Calculated properties

HSE06 run on AsKZn [P6̄m2] finished: net magnetic moment μ = 0.0 μB/atom
HSEsol run on AgAsNa₂ [Cmcm] finished: theoretical electronic band gap = 1.2 eV
r2SCAN+U run on RbFeF6 [R-3] finished: formation energy = -2.3 eV/atom
r2SCAN run on Co₂Mn [P3̄m1] finished: mean atomic volume = 12 Å³ per atom
r2SCAN+U run on As₂BaNi₂O₈ [R3̄] finished: calculated density = 5.26 g/cm3
r2SCAN+U run on CrVMo2O6 [P1] finished: mean atomic volume = 11 Å³ per atom
HSE06 run on B₂Li₂O₅Zn [P1] finished: net magnetic moment μ = 0.0 μB/atom
PBE run on B₆LiTi₂ [P6/mmm] finished: formation energy = -0.7 eV/atom